Simulation summary

crystal & case & method & remark & result \\
\hline
F-decorated O vacancy near the SiO2/Si(001) interface in model 3 & 1.8 Å deep in a-SiO2, measured from interface 1 & HISS & one site in one model; its depth differs with its charge; not checked against measurements & dissociation energy for release of a free F atom, defect charge q = 0 in both initial and final states 4.43 eV; F binding energy with respect to the isolated atom, Fermi energy at the conduction-band edge of Si (positive if binding is favourable) 4.43 eV \\
Cu(P(CH3)3)Cp adsorbed on Al/Cu-terminated η2-CuAl(001) (axes b < c < a) & - & detailed balance with unit sticking on rev-vdW-DF2 & this method missed its lab check on binding energies & log10 of the desorption rate constant in s⁻¹ at 200 °C -1.5; log10 of the desorption rate constant in s⁻¹ at 300 °C 1.9; log10 of the desorption rate constant in s⁻¹ at 400 °C 4.2 \\
sapphire (Al2O3) & Zr dopant on an Al site neighboring a Hf dopant on an Al site, charge -1, spin 1/2, about C1 symmetry, nucleus: Al with 6 O at 1.82 to 1.99 Å, 3.23 Å from the atom with the most spin & DD-PBE0 on HSE06 geometries & - & aluminum-27 nuclear quadrupole coupling eQV_zz/h -4.49 MHz; local spin population from Voronoi analysis 0.006 electrons \\
SiGe (F-43m) with O on 1.56% of the Ge sites (3.7×10²⁰ cm⁻³) & ordered alloy, periodic array of neutral dopants, at the undoped r2SCAN lattice, site symmetry mm2, no spin-orbit coupling & TASK on r2SCAN geometries & not checked against measurements & ΔEV on doping (host-core aligned) -0.056 eV; valence-band-edge spectral weight after doping 87 %; fraction of the valence band edge state on oxygen 0.4 %; ΔEC on doping (host-core aligned) -0.040 eV; unfolded spectral weight of the conduction band minimum 83 %; O contribution to the conduction band minimum 1.8 % \\